crystal & symmetry & case & functional & remark & result \\
\hline
HfO$_2$ in the tetragonal P42/nmc phase with 12.5% yttrium and 12.5% niobium substitution on the cation sublattice & - & stress-free, one quasi-random Hf24Y4Nb4O64 cell & LDA & not checked against measurements & average high-frequency dielectric constant ε$_∞$ 5.30 \\
ruthenium (Ru) & Fm-3m, #225 & P_Ru at the (111) CTB & r²SCAN & this method missed its lab check; the reference site may not be converged & change in fault energy per 1% of sites, estimated for a dilute random solid solution 14.0 mJ/m² \\
rutile TiO$_2$ with 2 Y_Ti and 1 V_O per 8-f.u. cell & - & lowest arrangement found, (110) film clamped to the lattice of MoO2, space group P1 & r2SCAN+rVV10 & not checked against measurements; the rutile cell is partly reconstructed; functionals give different space groups; for one orientation of the dopants & ECN of Y 6.2; maximum deviation of yttrium from its ideal crystallographic position 1.49 Å; maximum deviation of oxygen from its ideal crystallographic position 0.99 Å \\
the gas-phase protolysis SiH(CH3)3 + HI → SiI(CH3)3 + H2 & - & - & ωB97M-V//ωB97X-D3(BJ) & this method missed its lab check on activation energies & activation enthalpy ΔH‡ at 298 K for the singlet pathway from isolated reactants 118.7 kJ mol⁻¹ \\
gaseous SiCl3(NSi2H6) & - & name: trichloro(disilylamino)silane & binary-encounter-Bethe (BEB) theory on Hartree-Fock orbitals with an ωB97M-V threshold & not checked against measurements & maximum total electron-impact ionization cross section 20.5 Å²; E(σ$_{max}$) for electron-impact ionization 70 eV \\
restructured a-SiO$_2$ terminated by free OH after adsorption of 0.7 HCl molecules per nm² & - & 1.45 nm² cell & r2SCAN+rVV10 & a rebuilt layer, which a real surface needn't reach; one patch of a glass that a learned potential made & valence band edge of the top half of the slab, referenced to the vacuum level -8.48 eV; lowest empty level of the top half of the slab, measured from vacuum -2.20 eV \\
amorphous In-Ga-Zn oxide (In:Ga:Zn = 10:1:1) & - & In atom (bonded to 4 O and 1 H; to 5 O without the defect; 2.01 Å from the defect) at an O vacancy holding one H (charge +1; as H on metal; the missing O was bonded to 4 In; nearest metals In at 2.2 Å, In at 2.2 Å, In at 2.5 Å, In at 3.1 Å and Zn at 3.4 Å) & HSE06 on r2SCAN geometries & such values missed their lab check, which had only other elements; a learned potential made the glass; the sign means little, as η is near 1 & indium-115 quadrupolar coupling C_Q -184 MHz \\
regular O site near the interface between amorphous InGaZnO$_4$ and amorphous SiO$_2$ on top of it & - & 1.2 Å into the amorphous InGaZnO4 from interface 2, total charge +1, reaction: O-H → H on another O, sought towards the channel's middle & HSE & one path at one site in one model; not checked against measurements & barrier for the forward reaction 0.10 eV; energy of the transition state relative to the final state 0.38 eV; energy change of the reaction (products minus reactants) -0.28 eV \\
bare (110)-oriented tungsten surface & - & surface W atom (bonded to 10 W, and to O of the adsorbate; 0.1 Å above the adsorbate-free surface's top heavy atom; one of 2 alike) beside reacted Si(OEt)4 (split into C6H15O3Si (on W) and C2H5O (on W)), coverage 0.88 per nm² & RPBE ΔSCF on r2SCAN+rVV10 geometries & its lab check passed, but had no case like this; other products may be lower & E$_B$(W 4f7/2) (E$_F$ = 0, calibrated to one experimental line) 31.34 eV; tungsten 4f7/2 core-electron binding energy shift (ΔCEBE) from the same level in the substrate -0.06 eV \\
clean Si(001)-2×1 & - & reaction Si2H6(g) → Si2H5* + H* (dissociative adsorption) at neighbouring atoms of two dimers in one row (bare Ge and bare Ge), 2.36 nm² cell & transition-state theory on rev-vdW-DF2//r2SCAN+rVV10 & r2SCAN+rVV10 missed its lab check on barriers; a state with two lone dangling bonds may have a lower, spin-polarized form & log10 of the rate in s⁻¹ per unoccupied site for gas-phase reactant at 1 Torr crossing the barrier at 400 °C 1.5; log10 of the rate in s⁻¹ per unoccupied site for gas-phase reactant at 1 Torr crossing the barrier at 600 °C 1.5; log10 of the rate in s⁻¹ per unoccupied site for gas-phase reactant at 1 Torr crossing the barrier at 800 °C 1.6; log10 of the rate in s⁻¹ per unoccupied site for gas-phase reactant at 1 Torr crossing the barrier at 1000 °C 1.7; log₁₀ of the first-order rate constant for reaction from the adsorbed state, in s⁻¹, at 400 °C 8.2; log₁₀ of the first-order rate constant for reaction from the adsorbed state, in s⁻¹, at 600 °C 9.1 \\
amorphous InGaZnO4 (cooled at 270 K/ps) & - & O atom (bonded to 1 In, 1 Ga and 1 Zn; 3.32 Å from the defect) at an O vacancy (charge 0; the missing O was bonded to 2 In and 1 Zn; nearest metals Zn at 1.7 Å, In at 1.8 Å, In at 2.3 Å, Ga at 3.2 Å and Ga at 3.2 Å) & LAK on r2SCAN geometries & such values missed their lab check; a learned potential made the glass & ¹⁷O quadrupole coupling constant (C_Q) 4.33 MHz \\
the gas-phase dissociative ionization e⁻ + Ru(OAc)3 → Ru(OAc)2 + OAc⁺ (rearranged) + 2 e⁻ & - & - & ωB97M-V//ωB97X-D3(BJ) & not checked against measurements & thermochemical threshold at 0 K 10.98 eV \\
interstitial H in amorphous In-Ga oxide (In:Ga = 1:2) & - & 180-atom sample no. 2, Fermi level at the conduction band minimum, against ½H2 & r²SCAN & a learned potential made the glass; the activation energy is too high, to judge by measurements & E$_f$ + E$_m$ (lowest formation energy, long-range migration barrier), q = +1 0.43 eV \\
gas-phase reaction e + Ge(CF$_3$) → Ge⁺ + CF$_3$ + 2e & - & - & r2SCAN-D4//ωB97X-D3(BJ) & not checked against measurements & thermochemical threshold at 0 K 10.41 eV \\
alpha-Al2O3 & R-3c & Cl on O's site next to interstitial H, charge +1, spin 1/2, about C1 symmetry, nucleus: O with 4 Al at 1.87 to 1.99 Å and 1 H at 2.00 Å, 2.0 Å from the atom with the most spin & HSE & this charge is never the stable one & isotropic hyperfine parameter a for ¹⁷O -39.4 MHz; oxygen-17 anisotropic hyperfine constant b, defined by A∥ = a + 2b -10.5 MHz; C$_Q$(¹⁷O) 2.21 MHz; η 0.49; net spin within the atom's Voronoi cell 0.057 electrons; local s-channel spin population (PAW-sphere projection) 0.005 electrons \\
an O vacancy with added N near the interface of amorphous Al2O3 on bixbyite In2O3(001) & - & 7.3 Å into the bixbyite In2O3 from interface 1 & TASK & one site in one model; shallow levels aren't counted; includes a wider rearrangement of the stack & most stable charge state for E$_F$ at the bixbyite In$_2$O$_3$ VBM 3 e; thermodynamically stable charge state q at E$_F$ = E$_c$ of bixbyite In$_2$O$_3$ -1 e \\
diffusion of the Co vacancy along the coincidence interface of B20 CoSi(001) with two sheets of graphene & - & matched at 4:15 surface cells, rotated by 15°, graphene strained by 0.8% and -3% & rev-vdW-DF2 & the same calculation in r2SCAN missed its lab check; an idealized interface; not relaxed in its magnetic state; the interface was relaxed in a higher electronic state & migration barrier E$_m$, [100] direction 2.23 eV; migration barrier E$_m$, [010] direction 2.23 eV \\
gaseous SnCl3(OPh)⁻ & - & doublet, anion of: trichloro(phenoxo)tin & ωB97X-D3(BJ) & - & minimum Sn–Cl distance between central atom and ligand 2.400 Å; longest Sn–Cl distance from the central atom to a ligand 2.477 Å; d(Sn–O) 2.010 Å; Cl-Sn-Cl bond angle (min.) 102 degrees; largest Cl–Sn–Cl bond angle 151 degrees; minimum Cl-Sn-O angle 92 degrees \\
gas-phase dissociation Mo(NtBu)⁺ → Mo + NtBu⁺ (rearranged) & - & - & ωB97M-V//ωB97X-D3(BJ) & not checked against measurements; unsure, as CCSD(T) disagrees & 0 K dissociation energy 3.34 eV \\
the aqueous cleavage of the Si-Si bond of Si(AsH2)(SiH3)(OH)-SiH3 (a cluster model of silicon with arsenic) by F⁻ & - & 3 further explicit waters, etchant at 1 mol/L, associative path & ωB97M-V/SMD//B3LYP-D4 & this method missed its lab check & activation free energy at 25 °C (largest rise from the reactants or any earlier minimum) 66.5 kJ mol⁻¹; log10 of the reaction rate per bond in 1/s from the Eyring equation at 25 °C with 1 M etchant 1.1; log k$_2$ (Eyring, per bond, k$_2$ in M⁻¹ s⁻¹, 25 °C, infinite dilution) 1.1 \\
MoF$_6$ on m-HfO$_2$(-111) bearing 2.3 singly coordinated OH, 2.3 bridging OH and 2.3 molecular H$_2$O per nm² & - & coverage 0.76 per nm², intact & RPA+rSE@PBEsol//r2SCAN+rVV10 & not checked against measurements; a bond of the surface opens & adsorption energy (negative if bound) -2.31 eV \\
3C-silicon carbide & F-43m, #216 & H at an interstitial site, charge +1 & r²SCAN & its structure depends on the supercell's size & shortest H–C interatomic distance 1.11 Å; shortest H–Si interatomic distance 1.78 Å; d(H–Si) for the 2nd–3rd nearest Si atoms 2.07 Å; H–C distance to the 2nd nearest C atom 2.08 Å; 3rd to 4th shortest H–C interatomic distance 2.36 Å \\
polar o-Hf$_{0.5}$Zr$_{0.5}$O$_2$ with 6.25% of the cations replaced by Ti & - & (111) film at -3% biaxial strain, one quasi-random Hf15Zr15Ti2O64 cell, uniform polarization reversal with oxygen crossing the cation planes, through Pbcm & HSE06 on r2SCAN+rVV10 geometries & - & theoretical band gap (at the transition state) 4.80 eV \\
zircon-type hafnium silicate & - & complex of an Al atom occupying a Si lattice site and H at an interstitial site, charge 0, C1 symmetry, atom: the defect's H, with 1 O and 1 Hf as neighbours & r²SCAN & - & O–H–Hf bond angle 62 degrees; H···O distance to the nearest acceptor that the O–H bond points toward 1.96 Å; oxygen–oxygen distance from the donor to the closest acceptor that its O–H bond points towards 2.93 Å; O–H···O bond angle for the closest acceptor that O–H points towards 166 degrees \\